Calculated properties

Zr₂ZnAl (space group No. 38) by HSE -> theoretical bandgap 0.00 eV
Sc4Pt3Ga (space group R-3m), (11-20) surface, 9.3 Å film by r²SCAN -> average nearest-neighbor distance 2.726 angstrom, vertical distance between the film's topmost and bottommost nuclei 7.309 angstrom, min. internuclear distance 2.611 angstrom
MgIrSn (space group No. 129) by MACE-MPA-0 (machine-learned potential) -> volume per atom 19.7 A^3/atom
Ag2GeTe3 (space group Imm2), (100) surface, 8.9 Å film by HSE12s+SOC (remark: doubtful: this k-mesh is coarse for a metal) -> conduction band minimum below the vacuum level 4.39 eV
CoAl₅ (space group No. 140), substitutional Fe on the Co site (Fe_Co), site fraction 1/4 by r²SCAN -> average DOS within approximately ±0.4 eV of the Fermi level 0.349 states/eV per atom
Zr₄N₅ (space group No. 12), (001) surface, 20.4-Å-thick slab by r²SCAN -> average DOS within approximately ±0.2 eV of the Fermi level 0.193 states/eV per atom
LaNiGe₂ (space group No. 62), (001) surface, 5.2-Å-thick slab by PET-OMat-S (machine-learned potential) -> γ_surf 0.98 J/m^2
Pt₃NiSe₈ (space group No. 166), substitutional Au on the Pt site (Au_Pt), site fraction 1/12 by r²SCAN -> average DOS within approximately ±0.4 eV of the Fermi level 0.269 states/eV per atom
AlB3N2P2 (space group Cm), sheet, 2 layers by TASK (remark: doubtful) -> ionization potential (IP) 5.26 eV
Ti₄C₃O (space group No. 65), neutral vacant C site (Va_C) (site 1 of 2), supercell size: 32 atoms by TASK -> average DOS within approximately ±0.4 eV of the Fermi level 0.323 states/eV per atom
K₂PdS₂ (space group No. 55), (100) surface, 6.8-Å-thick slab by EV93 -> conduction band minimum below the vacuum level 1.21 eV
Pb2Sn2S3Te (space group P-1), neutral S-on-Pb antisite, 32-atom cell, from the pure elements by GGA-PBEsol -> formation energy 1.89 eV
TaW3S8 (space group Imm2) by r²SCAN -> average DOS within approximately ±0.4 eV of the Fermi level 0.222 states/eV per atom
BaYBSe4 (space group P21/m), La substituting for Ba, 1 in 8 by LDA (remark: doubtful: it includes the strain energy of another functional's geometry) -> substitution energy 1.00 eV
LiLaGe₂ (space group No. 62), neutral vacant Ge site (Va_Ge) (4-fold site), 32-atom simulation cell, with respect to the elemental phases by r²SCAN -> formation energy 1.75 eV
NaAgC₂ (space group No. 123), (110) surface, 13.1-Å-thick slab by GGA-PBEsol -> γ_surf 0.18 J/m^2
RbCaCl₃ (space group No. 127), (101) surface, 4.4-Å-thick slab by PET-MAD-S 1.6 (machine-learned potential) -> γ_surf 0.23 J/m^2
Ca2Ag3Ga4Al (space group P-4m2), neutral Al-on-Ca antisite, 30-atom cell by GGA-PBEsol -> average DOS within approximately ±0.4 eV of the Fermi level 0.399 states/eV per atom
Ti6Ga2O (space group Fm-3m), neutral Ga vacancy, 36-atom cell, from the pure elements by r2SCAN+D3(BJ) -> formation energy 4.67 eV
SrAuP (space group No. 198), (001) surface, 9.8-Å-thick slab by PBEsol+D3 -> ionization potential (IP) 3.43 eV
LaGe₃ (space group No. 166), substitutional Si on the Ge site (Si_Ge) (12-fold site), 11.1% Si-doped by HSE -> average DOS within approximately ±0.4 eV of the Fermi level 0.345 states/eV per atom
Sc₅ZrIn₄ (space group No. 123), (110) surface, 9.3-Å-thick slab by HSE -> WF 3.70 eV
Sc₆BSe₅ (space group No. 12), substitutional Br on the Se site (Br_Se) (site 3 of 3), site fraction 1/15 by r²SCAN -> average DOS within approximately ±0.4 eV of the Fermi level 0.451 states/eV per atom
CaAg₄Al₈Si (space group No. 99), neutral Si-on-Ag antisite (Si_Ag) (site 2 of 4), supercell size: 28 atoms by GGA-PBEsol -> average DOS within approximately ±0.4 eV of the Fermi level 0.298 states/eV per atom
YLu₅Ru₄Ni₂ (space group No. 139) by PET-OMat-S (machine-learned potential) -> volume per atom 18.5 A^3/atom
SrCaPdGa (space group No. 38) by GGA-PBEsol -> formation enthalpy -0.55 eV/atom
Ir₇Ga (space group No. 225), neutral C at an interstitial site (Cᵢ), 32-atom supercell, Ga-rich conditions by GGA-PBEsol (remark: doubtful) -> formation energy 2.46 eV
Y₄PtGa₃ (space group No. 8), neutral Pt-on-Y antisite (Pt_Y) (next to 5 Ga and 2 Pt), supercell size: 32 atoms by r²SCAN -> average DOS within approximately ±0.4 eV of the Fermi level 0.655 states/eV per atom
Hf₃InN (space group No. 63), substitutional Pb on the In site (Pb_In), site fraction 1/6 by HSE12s -> average DOS within approximately ±0.4 eV of the Fermi level 0.388 states/eV per atom
Pb₂CdI₆ (space group No. 162), two-dimensional (2D) nanosheet, layer count 2 by PBEsol+D3(BJ) -> conduction band minimum below the vacuum level 3.86 eV
HfRhNiSn (space group F-43m) by HSE -> average DOS within approximately ±0.4 eV of the Fermi level 0.465 states/eV per atom
PtNi₂Cu₃Al₆ (space group No. 99), substitutional Pd on the Ni site (Pd_Ni) (site 1 of 2), site fraction 1/8 by r²SCAN -> a 2.938 angstrom, length of lattice vector c 17.91 angstrom, mean dopant–neighbour distance over the 14 closest atoms 2.713 angstrom, volumetric strain based on volume per atom 0.959 %